First-principles data

orthorhombic YPdGa3 (space group Pnma) by r2SCAN meta-GGA → CIE L* 78, a* 0.00, CIELAB b* (+ yellow, − blue) 0.00, chroma C* 0.00
monoclinic Mg2Ag2Au3 (space group C2/m) by r2SCAN meta-GGA → CIE L* 89, a* 3, CIELAB b* (+ yellow, − blue) 7, chroma C* 8